Computed values

formula & space group & method & optical refractive index & n_max − n_min & observed \\
\hline
BaMgF4 & Cmc21 & r2SCAN, of the electrons alone & 1.492 & 0.028 & refractive index 1.4678 (single crystal, at 532 nm, middle principal value, 298 K) \\